Compound	Case	Functional	Remark	¹⁷O quadrupole coupling C_Q (eQV_zz/h) [MHz]	η_Q
low-density non-crystalline InGaZnO₄ (mass density 4.75 g/cm³)	O atom (bonded to 1 In, 1 Ga and 2 Zn; 2.71 Å from the defect) at an O vacancy holding one H (charge -1; as H on metal; the missing O was bonded to 2 In, 1 Ga and 1 Zn; nearest metals Ga at 1.7 Å, Zn at 2.6 Å, In at 2.6 Å, In at 3.0 Å and Zn at 3.4 Å)	DFT (r2SCAN)	such values missed their lab check; a learned potential made the glass; it may ionize in a larger cell; metals trap two of the electrons, and in HSE06 such forms are almost never as stable as charge +1; includes a lasting rearrangement of the glass	2.20	0.89